Calculated properties

When TaMoSSe3 (P3m1) is calculated with PBE+D3(BJ), the lattice parameter a is 3.320 Å and the c is 12.50 Å.
We ran PBEsol on Hg_{In} in zinc-blende InSb (#216) (doped with 25% mercury) and found that its lattice parameter a is 6.487 Å, its mean dopant-site bond length (CN = 4) is 2.774 Å and its relative change in mean atomic volume is -1.584 %.
We ran PBEsol on F_{N} in Ti4C3N (#221) (1 in every 4 substituted) and found that its lattice parameter a is 4.287 Å, its mean dopant-site bond length (CN = 6) is 2.289 Å and its relative change in mean atomic volume is 1.260 %.
When S substituting for Se in wurtzite CdSe (P63mc) (1 in 18) is calculated with PBEsol, the lattice parameter a is 4.298 Å, the c is 7.013 Å, the mean dopant-site bond length (CN = 4) is 2.545 Å and the relative change in mean atomic volume is -0.701 %.
We ran PBEsol on Zn_{Ni} in Fe3CoNi2 (#123) (doped with 25% zinc) and found that its lattice parameter a is 2.473 Å, its c is 10.73 Å, its mean dopant-site bond length (CN = 12) is 2.531 Å and its relative change in mean atomic volume is 1.540 %.
When Se_{P} in NbP (#109) (doped with 25% selenium) is calculated with r2SCAN, the lattice parameter a is 3.365 Å, the c is 11.55 Å, the mean dopant-site bond length (CN = 6) is 2.595 Å and the relative change in mean atomic volume is 2.657 %.
We ran PBEsol on RuAl (#123) (-2.4% biaxial strain in the (001) plane) and found that its lattice parameter a is 2.905 Å and its c is 3.047 Å.
When Ge2N2O (#9) is calculated with PBEsol, the lattice parameter a is 9.860 Å, the unit-cell edge length b is 5.412 Å, the c is 5.907 Å, the D_calc is 4.723 g/cm3, the mean nearest-neighbour distance is 1.801 Å and the β (conventional cell) is 122.4 deg.
We ran r2SCAN+D3(BJ) on Ge_{Bi} in AgBiSCl2 (#63) (1 in every 6 substituted) and found that its lattice parameter a is 3.962 Å, its unit-cell edge length b is 13.36 Å, its c is 8.800 Å, its mean dopant-site bond length (CN = 8) is 2.986 Å and its relative change in mean atomic volume is -1.825 %.
When Nb_{Ta} in a sheet of TaS2 (at an equibiaxial in-plane strain of +4%, 1 of every 12 replaced) is calculated with PBE, the lattice parameter a is 3.475 Å, the thickness between the outermost atoms is 3.080 Å, the mean dopant-site bond length (CN = 6) is 2.529 Å and the change in the in-plane area per atom is 0.000 %.
When CdHgTe2 (P3m1) is calculated with PBEsol, the lattice parameter a is 4.593 Å, the c is 7.525 Å, the D_calc is 6.864 g/cm3, the mean nearest-neighbour distance is 2.814 Å and the shortest interatomic distance d_min is 2.811 Å.
We ran r2SCAN on S_{F} in B1 LiF (1 in every 27 substituted) and found that its lattice parameter a is 4.062 Å, its mean dopant-site bond length (CN = 6) is 2.255 Å and its relative change in mean atomic volume is 5.458 %.
When Sn_{P} (site 1 of 2) in AgMnPO4 (#2) (1 in every 4 substituted) is calculated with r2SCAN, the lattice parameter a is 5.689 Å, the unit-cell edge length b is 7.133 Å, the c is 9.518 Å, the mean dopant-site bond length (CN = 4) is 1.998 Å and the relative change in mean atomic volume is 2.576 %.
When Sb_{Sn} (next to 3 S and 3 Se) in Sn4S5Se3 (#160) (doped with 25% antimony) is calculated with r2SCAN, the lattice parameter a is 7.490 Å, the c is 18.61 Å, the mean dopant-site bond length (CN = 6) is 2.701 Å and the relative change in mean atomic volume is 0.379 %.
We ran PBEsol on Hf_{Zr} in ZrTiMoSi6 (#3) (1 in every 4 substituted) and found that its lattice parameter a is 4.751 Å, its unit-cell edge length b is 6.567 Å, its c is 4.756 Å, its mean dopant-site bond length (CN = 10) is 2.705 Å and its relative change in mean atomic volume is -0.260 %.
When Mg2Ni3Ga (#166) is calculated with PBEsol, the lattice parameter a is 4.958 Å and the c is 11.37 Å.
When Fe_{Ir} in TaIrSi (#62) (1 in every 8 substituted) is calculated with PBEsol, the lattice parameter a is 6.342 Å, the unit-cell edge length b is 3.772 Å, the c is 7.220 Å, the mean dopant-site bond length (CN = 4) is 2.328 Å and the relative change in mean atomic volume is -1.215 %.
We ran PBEsol on Cs_{Rb} in RbMo3Te3 (#176) (1 in every 4 substituted) and found that its lattice parameter a is 9.900 Å, its c is 4.570 Å, its mean dopant-site bond length (CN = 9) is 3.759 Å and its relative change in mean atomic volume is 1.517 %.
We ran PBE on Pd_{Co} in CsCl-type CoAl (1 in every 16 substituted) and found that its lattice parameter a is 2.868 Å, its mean dopant-site bond length (CN = 8) is 2.551 Å and its relative change in mean atomic volume is 1.747 %.
We ran PBEsol on Pb substituting for Al in Sc2AlN3 (Cmc21) (1 in 6) and found that its lattice parameter a is 10.83 Å, its unit-cell edge length b is 6.216 Å, its c is 4.469 Å, its mean dopant-site bond length (CN = 4) is 2.274 Å and its relative change in mean atomic volume is 3.435 %.
We ran PBEsol on Hg_{Cd} in LiCdC12 (#191) (1 in every 4 substituted) and found that its lattice parameter a is 4.285 Å, its c is 10.63 Å, its mean dopant-site bond length (CN = 12) is 3.730 Å and its relative change in mean atomic volume is -0.221 %.
When Bi2PCl2I (#31) is calculated with PBE+D3(BJ), the lattice parameter a is 4.151 Å, the unit-cell edge length b is 10.83 Å, the c is 8.208 Å, the D_calc is 5.822 g/cm3, the mean nearest-neighbour distance is 2.748 Å and the mean interlayer distance is 10.83 Å.
We ran PBEsol on N_{O} (next to 1 Cd and 3 In) in CdZnIn4O8 (#216) (doped with 6.25% nitrogen) and found that its lattice parameter a is 9.088 Å, its mean dopant-site bond length (CN = 4) is 2.161 Å and its relative change in mean atomic volume is 0.329 %.
When YB2C2 (#12) is calculated with r2SCAN, the lattice parameter a is 7.546 Å, the unit-cell edge length b is 7.546 Å and the c is 3.588 Å.
When Br_{Te} (next to 2 Pt and 1 Zr) in ZrPtS2Te2 (#6) (1 in every 8 substituted) is calculated with rev-vdW-DF2, the lattice parameter a is 6.199 Å, the unit-cell edge length b is 3.774 Å, the c is 6.089 Å, the mean dopant-site bond length (CN = 3) is 2.723 Å and the relative change in mean atomic volume is -0.772 %.
When Rb4HCl3 (#123) is calculated with PBEsol, the lattice parameter a is 4.564 Å, the c is 12.81 Å, the D_calc is 2.795 g/cm3, the mean nearest-neighbour distance is 3.150 Å and the shortest interatomic distance d_min is 3.079 Å.
When Al4SiO8 (#12) is calculated with PBE, the lattice parameter a is 11.90 Å, the unit-cell edge length b is 2.884 Å and the c is 9.116 Å.
When In3AlP2As2 (#25) is calculated with r2SCAN, the lattice parameter a is 4.154 Å, the unit-cell edge length b is 8.346 Å and the c is 5.896 Å.
When Fe_{Mn} in MnPdGe (#189) (1 in every 9 substituted) is calculated with PBEsol, the lattice parameter a is 7.051 Å, the c is 2.953 Å, the mean dopant-site bond length (CN = 13) is 2.758 Å and the relative change in mean atomic volume is -0.473 %.
When SnC (#186) is calculated with PBEsol, the lattice parameter a is 3.551 Å, the c is 11.61 Å, the D_calc is 6.846 g/cm3, the mean nearest-neighbour distance is 2.175 Å and the shortest distance between non-H atoms is 2.174 Å.
We ran PBEsol on Mg2ZnO3 (#12) and found that its lattice parameter a is 9.477 Å, its unit-cell edge length b is 4.230 Å, its c is 5.983 Å, its D_calc is 4.733 g/cm3, its mean nearest-neighbour distance is 2.098 Å and its β (conventional cell) is 108.6 deg.
When ZnSnS3 (#161) is calculated with PBE, the lattice parameter a is 6.425 Å, the c is 17.36 Å, the D_calc is 4.499 g/cm3, the mean nearest-neighbour distance is 2.480 Å and the average distance d_avg from Sn to the 6 nearest atoms is 2.606 Å.